When the (010) face of orthorhombic Rb2MgO2 (rubidium magnesium oxide) (Ibam) is calculated with r2SCAN+rVV10, the surface formation energy is 0.45 J/m^2.
We ran r2SCAN+rVV10 on the (101) surface of HgCd2Te3 (Cc) and found that its surface formation energy is 0.33 J/m^2.
When Mo2Tc2C3 (P63/mmc) is calculated with PBEsol, the bulk modulus B is 368 GPa.
We ran HSE06 on monoclinic Ba5Sr3Ca8Si8 (barium strontium calcium silicide) (Pm) and found that its calculated band gap Eg is 0.69 eV.
We ran r2SCAN on the (331) face of cubic HfPdGe (hafnium palladium germanide) (F-43m) (remark: may be polar) and found that its surface formation energy is 2.11 J/m^2.
We ran r2SCAN on tetragonal Y3Bi2O (yttrium bismuth oxide) (P4/nmm) and found that its net spin moment is 0.00 μB/atom.
When the (001) surface of RbLiO (Pnma) is calculated with G₀W₀@r2SCAN, with the vacuum from r2SCAN, the G₀W₀ ionisation potential (IP) is 3.55 eV and the G0W0 electron affinity is -1.29 eV.
We ran r2SCAN on an orthorhombic Ga2BAs3(310) slab (Cmc21) and found that its surface formation energy is 0.70 J/m^2.